DFT results

At the r²SCAN level, TiWAs4 (space group Cm) shows a states at Fermi level with spin-orbit coupling of 0.04 per eV per atom.